When Sc6P4SeS [C2] is calculated with WC, the electronic DOS in a window of about ±0.4 eV centered on the Fermi energy is 0.314 states/eV per atom.

When V4CrRu3 [P4/mmm] is calculated with r²SCAN, the electronic DOS in a window of about ±0.2 eV centered on the Fermi energy is 0.993 states/eV per atom.

When trigonal TaW3S7Te [P3m1] is calculated with r²SCAN (remark: doubtful: it includes the strain energy of another functional's geometry), the ΔH_f is -0.8 eV per atom.

We ran HLE16 on tetragonal Tl2SCl4Br2 [I4/mmm] (same cell size and shape as Cs2SCl4Br2) and found that its electron effective mass m* is 1.44 m_e.